First-principles data

formula	symmetry	case	method	remark	result	experimental value
rock-salt MgS	Fm-3m	(001) surface, 15.7 Å film	PBE	-	surface energy 0.40 J/m²	-
rhombohedral CrAgS₂	R3m, rhombohedral	(11-20) face, 5.2 Å film	PBEsol	-	largest spin moment on one atom 2.948 μB	-
rhombohedral BiSbSTe₂	R3m, rhombohedral	free-standing 2D crystal, 1 layer	PET-OMAD-S+D3(BJ) (machine-learned potential)	-	cleavage energy 0.91 J/m²	-
trigonal W₄S₇Se	P3m1, trigonal	Sb substituting for Se, 1 in 4	PBE+D3(BJ)	doubtful: the moment doesn't fit the electron count, so bands are partly filled on this k-mesh	net spin moment of the cell 0.625 μB; largest spin moment on one atom 0.071 μB	-
trigonal NbZr₂N₃	P-3m1, trigonal	(10-10) face, 11.0 Å film	PBE	-	work function 3.79 eV	-
hexagonal Y₁₀Ge₃Si₃	P-62m, hexagonal	-	PBE	-	lattice constant a 8.477 Å; lattice constant c 6.400 Å	-
Al3Cu	Pm-3m	-	PBE	-	density of states within about 0.4 eV of the Fermi level 0.358 states/eV per atom	-
rock-salt ZrN	Fm-3m	(001) surface, 6.8 Å film	r2SCAN	-	work function 2.04 eV	ZrN (Fm-3m): work function = 3.9 eV